Calculated properties

| compound | space group | system | functional | volume [Å³/atom] |
|---|---|---|---|---|
| CsYMnCl6 | P-31m | - | PBEsol | 30.8 |
| Ge4SiC5 | R3m | - | r2SCAN+rVV10 | 12.5 |
| Co2Cu3Au3 | P2/m | - | r2SCAN | 14.0 |
| Ga3Al2P4As | R3m | - | HSE06 | 20.9 |
| ZrPtGe2 | P4/nmm | - | SCAN | 16.9 |
| K3AlF6 | Fm-3m | -1% biaxial strain in the (001) plane | HSE06 | 15.8 |
| Li5NBr2 | Immm | - | HSE06 | 17.1 |
| TiSiGe | Fdd2 | +2% axial strain in the [100] direction | LDA | 14.5 |